Calculated properties

- amorphous Ta2O5 surface with an OH density of 4.7 nm⁻², reaction C6H6N* + H2O → aniline + OH* at a full inhibitor layer of aniline (bound by aniline + OH* → C6H6N* + H2O; 3.9 per nm²), 1.27 nm² cell, gas at 10 Pa: transition-state theory on rev-vdW-DF2//r2SCAN+rVV10 (remark: r2SCAN+rVV10 missed its lab check on layers' densities and losses; one patch of a glass that a learned potential made; the loss may only thin the layer; the slab has a lower form) log10 of the net turnover frequency in s⁻¹ at 150 °C, neglecting competing reactions 3.4, log10 of the net turnover frequency in s⁻¹ at 250 °C, neglecting competing reactions 2.9, log10 of the net turnover frequency in s⁻¹ at 350 °C, neglecting competing reactions 2.6, log10 of the net turnover frequency in s⁻¹ at 450 °C, neglecting competing reactions 2.3
- acetone adsorbed on amorphous HfO2 with 6.7 OH per nm², coverage 0.84 per nm², intact: rev-vdW-DF2//r2SCAN+rVV10 (remark: not checked against measurements; one small patch, and a learned potential made the glass; a bond of the surface opens) adsorption energy (negative if bound) -0.92 eV
- Al(N(CH3)2)2Cl(ad) → Al(N(CH3)2)Cl(ad) + N(CH3)2(ad) on NiAl(110) (Al/Ni-terminated): RPBE//rev-vdW-DF2 (remark: close to its periodic image, so may depend on the cell's size) E_TS − E_IS, with the adsorbed reactant as initial state 0.77 eV, transition-state energy referenced to the vapor-phase reactant -0.27 eV
- gas-phase reaction WOF4(py) → WOF4 + pyridine, py: pyridine: a collision-limit estimate on PBE0-D3(BJ) (remark: not checked against measurements) log10 of the upper limit to the high-pressure-limit rate constant (s⁻¹) at 200 °C 6.6, log10 of the upper limit to the high-pressure-limit rate constant (s⁻¹) at 300 °C 8.7, log10 of the upper limit to the high-pressure-limit rate constant (s⁻¹) at 400 °C 10.1
- the reactant complex of the gas-phase ligand exchange Si(CH3)3(N(CH3)2) + AlCl3 → SiCl(CH3)2(N(CH3)2) + Al(CH3)Cl2, singlet: PBE0-D3(BJ)//ωB97X-D3(BJ) (remark: not checked against measurements) 298 K enthalpy referenced to the isolated reactants -169.2 kJ/mol
- low-cristobalite SiO2(101) with 4.9 F per nm², ligand transfer F* + GeCl4 → Cl* + GeFCl3, which hands Cl to a top Si atom (originally bonded to 3 O and 1 F), 1.63 nm² cell: transition-state theory on rev-vdW-DF2//r2SCAN+rVV10 (remark: r2SCAN+rVV10 missed its lab check on barriers) log10 of the rate of passing over the activation barrier in s⁻¹ per available site, gas reactant at 1 Torr, 150 °C -20.4, log10 of the rate of passing over the activation barrier in s⁻¹ per available site, gas reactant at 1 Torr, 250 °C -16.4, log10 of the rate of passing over the activation barrier in s⁻¹ per available site, gas reactant at 1 Torr, 350 °C -13.6, base-10 logarithm of the forward rate constant in s⁻¹ at 150 °C, with the adsorbed state as the initial state -12.3, base-10 logarithm of the forward rate constant in s⁻¹ at 250 °C, with the adsorbed state as the initial state -7.7, base-10 logarithm of the forward rate constant in s⁻¹ at 350 °C, with the adsorbed state as the initial state -4.6
- gaseous Ir(thd)(CO), name: carbonyl(2,2,6,6-tetramethyl-3,5-heptanedionato)iridium: ωB97X-D3(BJ) shortest Ir–O bond length (central atom to ligand) 1.947 angstrom, center-to-ligand d_max(Ir–O) 2.009 angstrom, iridium–carbon distance (centre to ligand) 1.833 angstrom, smallest C–Ir–O bond angle 91 degrees, widest C–Ir–O angle 176 degrees, angle between two Ir–O bonds 94 degrees
- monoclinic P21/c HfO2 with 18.8% cation-site Al doping and 4.69% of O sites vacant for charge compensation, stress-free, one quasi-random Hf26Al6O61 cell: PBEsol direction-averaged clamped-strain static permittivity 17.1, lowest principal clamped static permittivity ε^S 15.2, intermediate principal clamped static permittivity ε^S 17.5, largest eigenvalue of the static dielectric tensor at fixed strain 18.6
- the product complex of the gas-phase ligand exchange AlH(CH3)2 + SiH2Cl2 → Al(CH3)2Cl + SiH3Cl, singlet: PBE0-D3(BJ)//ωB97X-D3(BJ) (remark: not checked against measurements) 298 K enthalpy referenced to the isolated reactants -112.5 kJ/mol
- gas-phase reaction Se(SH)2⁻ → Se(SH)⁻ + SH: ωB97M-V//ωB97X-D3(BJ) (remark: not checked against measurements) energy of dissociation at 0 K 1.32 eV
- clean Si(001)-(2×1) under −1.5% biaxial strain, neutral Ga atom on Si's site, 2.29 nm² cell: RPBE//r2SCAN+rVV10 (remark: r2SCAN+rVV10 missed its lab check; includes a rearrangement of the surface; may include the trapping of the dopant's carrier) segregation energy from layer 9 to layer 4 (between dimer rows), negative if favorable -0.04 eV, energy change on moving the atom from the ninth to the fourth layer, beneath a dimer row -0.08 eV
- isolated system of one neutral helium atom and one neutral ruthenium atom, lowest electronic state found: scalar-relativistic r2SCAN highest occupied one-electron energy level at an internuclear separation of 1.3 Å -3.45 eV, highest occupied one-electron energy level at an internuclear separation of 1.4 Å -3.34 eV, highest occupied one-electron energy level at an internuclear separation of 1.5 Å -3.23 eV, highest occupied one-electron energy level at an internuclear separation of 1.6 Å -3.12 eV, highest occupied one-electron energy level at an internuclear separation of 1.8 Å -4.15 eV, highest occupied one-electron energy level at an internuclear separation of 2 Å -4.32 eV
- gas-phase reaction [In(vinyl)3]2 → 2 In(vinyl)3: r2SCAN-D4//PBE0-D3(BJ) (remark: not checked against measurements) heat of dissociation at 298 K 83.3 kJ/mol
- gaseous Mo(O2CH)3, name: tris(formato)molybdenum: ωB97M-V//ωB97X-D3(BJ) spin multiplicity of the lowest electronic state 4
- acid dissociation [Mg(HO2)(H2O)5]⁺ ⇌ [Mg(HO2)(OH)(H2O)4] + H⁺ in water, ligand, in any protonation state: peroxide: PBE0-D3(BJ)/SMD//B3LYP-D4 with 12 explicit outer waters (remark: the same calculation in ωB97M-V/SMD missed its lab check; the method's mean absolute error on like measurements is 2.2 log units) −log₁₀ K_a (T = 25 °C) 9.7
- clean NiSi(010) surface (indexed in Pnma with b as the shortest axis), C atom (bonded to 3 H and C; one of 2 alike) of intact adsorbed iPrOH, coverage 0.89 per nm²: PBEsol ΔSCF on r2SCAN+rVV10 geometries (remark: not checked against measurements; the thin slab distorts; the surface is metastable, as it has a lower form; the hole is probably overscreened in this small cell) core-level C 1s binding-energy shift (relative to C bonded to 3 H and C in gaseous iPrOH, after adding the adsorbate-free surface's work function) -0.43 eV
- BaCu2As2 [#139], r2SCAN structure: HSE06 G/A (ballistic) across (001) 0.314 ×10¹⁵ S/m², G/A (ballistic) across (100) 0.513 ×10¹⁵ S/m², G/A (ballistic) across (110) 0.501 ×10¹⁵ S/m², G/A (ballistic) across (101) 0.495 ×10¹⁵ S/m², G/A (ballistic) across (111) 0.497 ×10¹⁵ S/m²
- asymmetric 33.6° grain boundary (-2 -13 5)/(-3 -3 2) (Σ33) in fcc Cu: r2SCAN excess volume per unit interface area 0.29 angstrom, shortest Cu-Cu contact 2.25 angstrom
- gas-phase ion-pair formation e⁻ + PH2(SiMe3) → PH2⁻ + SiMe3⁺ + e⁻: r2SCAN-D4//ωB97X-D3(BJ) (remark: not checked against measurements) thermochemical onset at 0 K 8.18 eV
- isolated system of one neutral technetium atom and one neutral iodine atom, lowest electronic state found, relative to the separate atoms: scalar-relativistic Hartree-Fock (remark: not checked against measurements) interatomic potential energy U(r) at r = 0.8 Å 654.8 eV, interatomic potential energy U(r) at r = 0.9 Å 418.7 eV, interatomic potential energy U(r) at r = 1 Å 276.0 eV, interatomic potential energy U(r) at r = 1.1 Å 184.5 eV, interatomic potential energy U(r) at r = 1.2 Å 124.6 eV, interatomic potential energy U(r) at r = 1.3 Å 84.48 eV
- the reaction Ta(NH3)F2* → TaF2* + NH3* on N-terminated ε-TaN(10-11): harmonic transition-state theory on r2SCAN+rVV10//rev-vdW-DF2 (remark: the same calculation in rev-vdW-DF2 missed its lab check on barriers; the barrier may be too low, as DFT didn't follow the whole path) log10(k_f/s⁻¹) at 200 °C 8.2, log10(k_f/s⁻¹) at 300 °C 9.0, log10(k_f/s⁻¹) at 400 °C 9.5, lg(k_rev/s⁻¹) at 300 °C, site-normalised, unit coverages 4.8
- CHCHCHCCH* → CHCCHCHC* + H* on Ru(10-11): harmonic transition-state theory on RPBE//rev-vdW-DF2 log10(k_f/s⁻¹) at 200 °C 10.4, log10(k_f/s⁻¹) at 300 °C 11.0, log10(k_f/s⁻¹) at 400 °C 11.4, lg(k_rev/s⁻¹) at 300 °C, site-normalised, unit coverages 6.6
- amorphous Al2O3 between W(110) electrodes, Al atom (bonded to 2 O at 1.80 to 1.85 Å, 3 W at 2.61 to 3.24 Å and 1 Al at 2.81 Å; 2.1 Å into the amorphous Al2O3 from the electrode's outer plane) in a stack: LAK ΔSCF on r2SCAN geometries (remark: atoms' shifts narrowly missed their lab check; one small model of the interface; the stack has a lower, rebuilt form; the oxide's binding energies are probably too high) Al 2p core-electron binding energy (CEBE) from the Fermi level, with one-line calibration to experiment 73.15 eV
- amorphous InGaZnO_x (In/Ga/Zn molar ratio 10/1/1), O atom (neighbours In at 2.10 Å (which has 5 O), In at 2.18 Å (5 O), In at 2.18 Å (5 O), In at 2.52 Å (6 O)), defect-free, quenched sample 3, 1 eV broadening, energy scale calibrated to ZnO's measured peak: LAK with a full core hole on r2SCAN geometries (remark: not checked against measurements; a learned potential made the glass) O K-edge absorption intensity at the top of peak 1 of 3 (as a cross section) 1.09 Mb, O K-edge absorption cross section at the 2nd of 3 peaks 0.77 Mb, O K-edge absorption cross section at the 3rd of 3 peaks 0.74 Mb